A Ga atom (bonded to 4 O; 3.02 Å from the defect) at interstitial H (charge +1; as a hydroxyl; nearest metals Ga at 2.3 Å, Zn at 2.4 Å, Zn at 2.4 Å, Ga at 2.7 Å and Ga at 3.0 Å) in amorphous multicomponent oxide with In, Ga and Zn cations in a mole ratio of 1:4:1 was studied in HSE06 on r2SCAN geometries (remark: such values missed their lab check; a learned potential made the glass), where its quadrupole coupling C_Q of ⁷¹Ga equals -19.9 MHz.

Within LAK on r2SCAN geometries, a Ga atom (bonded to 4 O at 1.82 to 1.88 Å) (the higher in coupling of 2 such) in amorphous In-Ga oxide (In:Ga = 1:2) (defect-free, quenched sample 8) (remark: such values missed their lab check; a learned potential made the glass) is found to have a quadrupole coupling C_Q of ⁷¹Ga of 13.5 MHz.

A Ga atom (bonded to 4 O at 1.84 to 1.90 Å) (the lower in coupling of 2 such) in amorphous oxide of In and Ga in the atomic ratio 1:5 (defect-free, quenched sample 5) was studied in LAK on r2SCAN geometries (remark: such values missed their lab check; a learned potential made the glass), where its quadrupole coupling C_Q of ⁷¹Ga equals -17.5 MHz.

Within LAK on r2SCAN geometries, a Ga atom (neighbours O at 1.86, 1.95, 1.98 and 2.25 Å; H at 1.55 Å; nearest metal Ga at 3.02 Å; 1.55 Å from the defect) at an O vacancy holding one H (charge -1; as H on metal; the missing O was bonded to 3 Ga; nearest metals Ga at 1.9 Å, Ga at 2.0 Å, Ga at 2.5 Å, Ga at 2.9 Å and Zn at 3.0 Å) in amorphous Ga-Zn oxide (Ga:Zn = 5:1) (remark: such values missed their lab check; a learned potential made the glass; metals trap two of the electrons; includes a lasting rearrangement of the glass) is found to have a quadrupole coupling C_Q of ⁷¹Ga of -37.2 MHz and a field-gradient asymmetry η of 0.51.

Within r²SCAN, a Ga atom (neighbours O at 1.85, 1.87, 1.87 and 1.90 Å; nearest metal Ga at 2.97 Å; 2.41 Å from the defect) at interstitial H (charge +1; as a hydroxyl; nearest metals Ga at 2.4 Å, Ga at 2.7 Å, Ga at 3.1 Å, Ga at 3.3 Å and Ga at 3.3 Å) in non-crystalline Ga2O3 (remark: such values missed their lab check; a learned potential made the glass) is found to have a quadrupole coupling C_Q of ⁷¹Ga of 5.8 MHz and a field-gradient asymmetry η of 0.35.

A Ga atom (bonded to 4 O at 1.83 to 1.89 Å) (the 2nd highest in coupling of 3 such) in amorphous oxide of Ga and Zn in the atomic ratio 2:1 (defect-free, quenched sample 7) was studied in r2SCAN with semicore states (remark: such values missed their lab check; a learned potential made the glass), where its quadrupole coupling C_Q of ⁷¹Ga equals 13.8 MHz.

A Ga atom (bonded to 5 O; 3.75 Å from the defect) at an O vacancy holding two H (charge 0; as two H on metals; the missing O was bonded to 1 In and 2 Ga; nearest metals Ga at 1.8 Å, In at 2.2 Å, Ga at 2.4 Å, Ga at 3.4 Å and Ga at 3.8 Å) in amorphous In-Ga-Zn oxide (In:Ga:Zn = 2:3:1) was studied in r²SCAN (remark: such values missed their lab check; a learned potential made the glass), where its quadrupole coupling C_Q of ⁷¹Ga equals -10.4 MHz and its field-gradient asymmetry η equals 0.23.

A Ga atom (bonded to 4 O; 3.73 Å from the defect) at an O vacancy holding two H (charge +2; as one H on metal and a hydroxyl; the missing O was bonded to 2 Ga and 1 Zn; nearest metals Ga at 1.8 Å, Zn at 2.2 Å, Ga at 2.9 Å, Zn at 3.1 Å and Ga at 3.2 Å) in amorphous oxide of Ga and Zn in the atomic ratio 1:1 was studied in LAK on r2SCAN geometries (remark: such values missed their lab check; a learned potential made the glass), where its quadrupole coupling C_Q of ⁷¹Ga equals -5.6 MHz.